| formula | system | method | remark | +3/+2 CTL referenced to the VBM of amorphous Si₃N₄ [eV] | conduction band minimum of amorphous Si₃N₄ minus the (+3/+2) charge transition level [eV] | +3/+2 CTL referenced to the VBM of amorphous SiO₂ [eV] | conduction band minimum of amorphous SiO₂ minus the (+3/+2) charge transition level [eV] |
|---|---|---|---|---|---|---|---|
| N vacancy near the interface of SiO2 on Si3N4 (model 2) | site in the amorphous Si₃N₄ film, 2.2 Å off interface 2, CN = 3 (Si) | hybrid DFT (HSE06) | one site in one model; a metastable level; not converged with the cell's size; this method missed its lab check | 2.46 | 1.98 | 5.08 | 2.39 |